Formula  Symmetry  Theory  Direct-transition absorption onset at α = 1 × 10⁴ cm⁻¹ [eV]  Computed blueshift of the absorption onset from the bandgap [eV]  Direct-transition absorption onset at α = 10 × 10⁴ cm⁻¹ [eV]  Absorption coefficient at 589 nm from direct transitions [per μm]  Ideal PCE at 0.5 μm absorber thickness (direct transitions only) [%]
H7N2O12P3Zn4  No. 2  r2SCAN shifted to the HSE06 gap  6.61  0.82  7.36  0.00  0.0
CoH4C6O3  No. 2  r2SCAN+rVV10 shifted to the HSE06 gap  4.26  0.03  4.54  0.00  0.0